Within r²SCAN+rVV10, cuprous azide (CuN₃) (space group I4₁/amd) is found to have a lattice constant a of 7.819 Å, a lattice constant c of 5.845 Å, a density of 3.924 g/cm³, a mean distance to the nearest neighbour of 1.372 Å, a shortest distance from Cu to its first shell of neighbours of 1.931 Å and a longest distance from Cu to its first shell of neighbours of 1.931 Å. Experimentally, CuN3 (tetragonal, I41/a) has a density of 3.26 g/cm³ (298 K).
C₃₀H₁₈ (space group C2/c) (P = 6 GPa) was studied in r²SCAN+D3(BJ), where its calculated smallest direct gap equals 0.906 eV.
Within r2SCAN, Zr3Ir2Cu (space group P4/mmm) is found to have a volume of 18 Å³ per atom.
Within MS-B86bl, dicalcium stannate (Ca₂SnO₄) (space group Pbam) (biaxially strained by +3% in the (010) plane) is found to have an energy relative to the unstrained cell of 12.85 meV/atom and a mean in-plane stress, positive in tension of 5.254 GPa.